Rh4TiSc3AsTe3 (#111) was studied in r²SCAN+rVV10, where its formation enthalpy equals -1.11 eV atom⁻¹.